Simulation summary

r²SCAN+rVV10 run on (110)-oriented Y6Cu2Ag surface (space group Immm, no. 71) finished: work function = 3.4 eV